r²SCAN with spin–orbit coupling predicts that free carriers (electrons) in orthorhombic Sr3Se2S in Immm, orthorhombic has a peak τ-scaled power factor σS²/τ at 300 K of 10 ×10¹⁰ W/(m K² s), a peak τ-scaled power factor σS²/τ at 600 K of 28 ×10¹⁰ W/(m K² s) and a peak τ-scaled power factor σS²/τ at 900 K of 49 ×10¹⁰ W/(m K² s).
DFT-r2SCAN predicts that rhombohedral Sr3EuRhO6 in R-3c, rhombohedral has an averaged Sr self-IFC of 113 N/m, an averaged Eu self-IFC of 256 N/m, an averaged Rh self-IFC of 471 N/m and an averaged O self-IFC of 144 N/m.
r²SCAN with spin–orbit coupling gives holes in AlVO4 in Cmcm a Seebeck coefficient at 900 K and a carrier concentration of 1e+18 cm⁻³ of 765 uV/K, a Seebeck coefficient at 900 K and a carrier concentration of 1e+19 cm⁻³ of 567 uV/K, a Seebeck coefficient at 900 K and a carrier concentration of 1e+20 cm⁻³ of 370 uV/K and a Seebeck coefficient at 900 K and a carrier concentration of 1e+21 cm⁻³ of 187 uV/K.
DFT-r2SCAN predicts that monoclinic ScSbO4 in P21/c, monoclinic (T = 300 K) has a heat-carrier mean free path (median) of 71 nm, a median speed of heat-carrying phonons of 4.1 km s⁻¹ and a median phonon lifetime (heat-carrying modes) of 15 ps.